First-principles data

| Compound | Symmetry | Case | Functional | Remark | Result |
|---|---|---|---|---|---|
| Li2SrPbSb2 | P-3m1, No. 164 | - | DFT (PBEsol) | doubtful | static permittivity 60.3 |
| Li2YO6I | R-3, No. 148 | at 12 GPa | r2SCAN meta-GGA | - | volume 10.6 Å³/atom |
| FePtNi | I4mm | +2.4% biaxial strain in the (110) plane | SCAN | - | density of states within about 0.2 eV of the Fermi level 0.680 states/eV per atom; mean Fermi velocity 4.762 10⁵ m/s; spin polarisation near the Fermi level -52.14 %; largest spin moment on one atom 3.175 μB |
| Sb2InGaS6 | R3 | - | DFT-LDA | - | hole mass (harmonic mean over directions) 0.573 m_e |
| RbTlCuAuI4 | C2, No. 5 | -1% uniaxial strain along [100] | HSE12s | - | lowest optical phonon at the zone centre (negative if imaginary) 19.70 cm⁻¹ |
| Al2BPAs2 | P3m1, No. 156 | - | SCAN+rVV10 | - | energy of formation -0.20 eV/atom |
| SrCaAu2Ga2 | P-3m1, No. 164 | - | HSE12s+SOC | - | volume 23.5 Å³/atom |
| barium aluminum tantalate | Fm-3m, No. 225 | - | OFR2 | doubtful | hole mass (harmonic mean over directions) 1.205 m_e |
| MgY2SiO6 | R-3 | - | r2SCAN meta-GGA | doubtful | hole mass (harmonic mean over directions) 1.970 m_e |
| Sc3Se2S | Immm, No. 71 | +2% uniaxial strain along [001] | MS0 | - | theoretical band gap 0.00 eV |
| Mg2SnGeAs4 | I-4, No. 82 | - | HSE06 hybrid DFT | - | theoretical band gap 1.41 eV |
| Sr2Ni3AuZn4 | Amm2, No. 38 | - | r2SCAN+rVV10 | doubtful | energy of mixing from SrAu2Zn2 and SrNi2Zn2 in the I4/mmm structure -5.270 meV/atom |